{"compound": "unsupported (010) nanosheet comprising 4 cationic layers of orthorhombic Pca21-Hf0.5Zr0.5O2", "system": "Ps along c, interleaved Hf and Zr atomic layers, double-sided H2O adsorption, 2 per side per 27 Å² cell", "method": "r2SCAN+rVV10", "remark": "not checked against measurements", "mean bond length in cation layer 1 (counted from the surface, mean of both faces) [Å]": 2.132, "mean bond length in cation layer 2 (counted from the surface, mean of both faces) [Å]": 2.142}
{"compound": "unsupported (011) nanosheet comprising 8 cationic layers of orthorhombic Pca21-HfO2", "system": "polar axis [001], NH3-covered surfaces (1 NH3/37 Å² each)", "method": "r2SCAN+rVV10", "remark": "not checked against measurements; it may have no barrier to the lower form; only metastable", "mean bond length in cation layer 1 (counted from the polarization's positive face) [Å]": 2.091, "mean bond length in cation layer 2 (counted from the polarization's positive face) [Å]": 2.138, "mean bond length in cation layer 3 (counted from the polarization's positive face) [Å]": 2.110, "mean bond length in cation layer 4 (counted from the polarization's positive face) [Å]": 2.118, "mean bond length in cation layer 5 (counted from the polarization's positive face) [Å]": 2.113, "mean bond length in cation layer 6 (counted from the polarization's positive face) [Å]": 2.119}
{"compound": "unsupported (110) nanosheet comprising 8 cationic layers of orthorhombic Pca21-ZrO2", "system": "pristine surfaces, 1×2 in-plane supercell, bulk polarization along c", "method": "r2SCAN+rVV10", "remark": "not checked against measurements", "mean bond length in cation layer 1 (counted from the surface, mean of both faces) [Å]": 2.075, "mean bond length in cation layer 2 (counted from the surface, mean of both faces) [Å]": 2.143, "mean bond length in cation layer 3 (counted from the surface, mean of both faces) [Å]": 2.144, "mean bond length in cation layer 4 (counted from the surface, mean of both faces) [Å]": 2.148}
{"compound": "freestanding (001)-oriented film of θ-phase Al2O3 (C2/m, 6 cation layers thick)", "system": "indexed with a = 11.8 Å, b = 2.9 Å, c = 5.6 Å, (2×1) slab, each surface with 1 adsorbed H2O per 34 Å²", "method": "r2SCAN+rVV10", "remark": "not checked against measurements", "mean bond length in cation layer 1 (counted from the surface, mean of both faces) [Å]": 1.860, "mean bond length in cation layer 2 (counted from the surface, mean of both faces) [Å]": 1.850, "mean bond length in cation layer 3 (counted from the surface, mean of both faces) [Å]": 1.850}
{"compound": "free-standing brookite TiO2(001) slab with 6 cation layers", "system": "hkl for a 9.2 × 5.4 × 5.1 Å cell, adsorbate-free, in-plane cell optimized, areas quoted as cleaved", "method": "r2SCAN+rVV10", "remark": "not checked against measurements", "mean bond length in cation layer 1 (counted from the surface, mean of both faces) [Å]": 1.837, "mean bond length in cation layer 2 (counted from the surface, mean of both faces) [Å]": 1.916, "mean bond length in cation layer 3 (counted from the surface, mean of both faces) [Å]": 1.943}
{"compound": "isolated GaN(10-10) slab of 6 cation planes built from the P6_3mc wurtzite phase", "system": "2×1 surface unit cell, area 33 Å², H2O adsorbed on both sides, 5 on each", "method": "r2SCAN+rVV10", "remark": "not checked against measurements", "mean bond length in cation layer 1 (counted from the surface, mean of both faces) [Å]": 1.917, "mean bond length in cation layer 2 (counted from the surface, mean of both faces) [Å]": 1.949, "mean bond length in cation layer 3 (counted from the surface, mean of both faces) [Å]": 1.948}